Simulation summary

WCrO<sub>6</sub> (P4/mmm) by DFT-PBEsol => density of states within about 0.2 eV of the Fermi level 0.414 states/eV per atom
Cd<sub>2</sub>SSe, 2D sheet by hybrid DFT (HSE06) (remark: doubtful) => electron affinity 4.16 eV
Cd<sub>4</sub>SeTe<sub>3</sub> (P3m1) by Stillinger-Weber (force field) => volume 32.3 Å³ per atom
double perovskite barium calcium tungstate (Fm-3m), +1.6% biaxial strain in the (001) plane by DFT-PBEsol (remark: doubtful) => hole mass (harmonic mean over directions) 1.696 m_e
K<sub>3</sub>PS<sub>2</sub>Se<sub>2</sub> (Fmm2) by DFT (r2SCAN) => volume 29.5 Å³ per atom
KLaCd<sub>2</sub>O<sub>4</sub> (P4/mmm), -0.5% uniaxial strain along [100] by SevenNet-0 (machine-learned potential) => energy relative to the unstrained cell 0.124 meV/atom, uniaxial stress, positive in tension -0.473 GPa
1T-HfSe2 (P-3m1) by DFT (LDA) => lowest optical phonon at the zone centre (negative if imaginary) 100.3 cm⁻¹
KAg3O2 (P-3m1) by DFT-PBE => density 4.564 g/cm³, mean distance to the nearest neighbour 2.329 Å, lattice constant a 5.772 Å, lattice constant c 4.977 Å, mean distance from the K site to its 18 nearest neighbours 3.725 Å